According to r2SCAN on r2SCAN+rVV10 geometries, a surface Hf atom (bonded to 2 O and 5 F; 1.9 Å below the adsorbate-free surface's top heavy atom) beside intact adsorbed HfCl4 on am-HfO2 with a surface F concentration of 6.7 at./nm² (coverage 0.84 per nm²) (remark: one small patch, and a learned potential made the glass; the surface is metastable, as it has a lower form; a bond of the surface opens) has a Bader charge of Hf (ground state) of 2.74 e and a Bader charge of Hf (with the core hole, counting its charge) of 2.93 e.